KLiTlSb [#160]
functional: MVS
electron effective mass m*: 0.32 m_0

AlGa3TeSeS2 [#1], P1 order with 50% unlike pairs
functional: BEEF-vdW
remark: doubtful
electron effective mass m*: 0.24 m_0

ScAgSe2 [#164], +1.5% biaxial strain in the (10-10) plane
functional: PBEsol
remark: doubtful
electron effective mass m*: 0.39 m_0

Ba2PbZr3O9 [#5], +3.6% biaxial strain in the (100) plane
functional: r2SCAN
electron effective mass m*: 0.75 m_0

Mg2V2O7 [#2], -1% uniaxial strain along [010]
functional: HISS
remark: doubtful: the cell isn't fully relaxed
electron effective mass m*: 4.85 m_0

ScCsSe2 [#166]
functional: HSE06
electron effective mass m*: 0.51 m_0

Pb4CdS2Te3 [Cm], at 1 GPa
functional: r2SCAN
electron effective mass m*: 0.24 m_0

Kr [Fm-3m], at 6 GPa
functional: rVV10
electron effective mass m*: 0.34 m_0
experimental value: Kr (solid, Fm-3m) at ambient pressure: electron mass 0.5 m_e (from Wannier series of methyl iodide impurity, impurity absorption spectra)

InAl2As3 [#9]
functional: PBEsol
electron effective mass m*: 0.07 m_0

CuCNO [P63mc]
functional: PBEsol
electron effective mass m*: 0.63 m_0

coesite (SiO2) [C2/c]
functional: mBJ
electron effective mass m*: 0.53 m_0
experimental value: SiO2 (amorphous): electron mass 0.5 m_e (film, tunnelling effective mass, thermally grown thin oxide, Fowler-Nordheim tunnelling)

In6WO12 [R-3], +5.4% shear strain between [1-100] and [0001]
functional: PBEsol
electron effective mass m*: 0.24 m_0

Ba5N4 [Cmce]
functional: PBEsol
remark: doubtful: the gap is so narrow that the bands may be inverted
electron effective mass m*: 0.59 m_0

Cd7BeS6Se2 [#156], +1% biaxial strain in the (11-20) plane
functional: PBEsol
electron effective mass m*: 0.12 m_0

C12H14N4O6Zn [#2]
functional: LDA
electron effective mass m*: 1.80 m_0

Pb3ZrTi2O9 [Cm]
functional: PBEsol
remark: doubtful
electron effective mass m*: 0.83 m_0

Ga2Al2AsSb3 [#5]
functional: PBEsol
remark: doubtful
electron effective mass m*: 0.05 m_0

Ca2TeCl2 [#164]
functional: r2SCAN+rVV10
electron effective mass m*: 0.54 m_0

RbI [#160]
functional: SOGGA
electron effective mass m*: 0.34 m_0
experimental value: RbI (Fm-3m): electron mass 0.72 m_e (polaron mass, low temperature, cyclotron resonance)

PbAg2GeO4 [#23], at 16 GPa
functional: PBEsol
electron effective mass m*: 0.71 m_0

SbAs7O12 [#1]
functional: PBEsol+D3
electron effective mass m*: 1.18 m_0

CsRb3Gd4Te8 [#166]
functional: r2SCAN
electron effective mass m*: 0.49 m_0

C18H16Cl2N4Pd [P-1]
functional: r2SCAN
remark: doubtful
electron effective mass m*: 8.85 m_0

Cs2InCrCl6 [#225]
functional: PBEsol
remark: not the ground state
electron effective mass m*: 0.52 m_0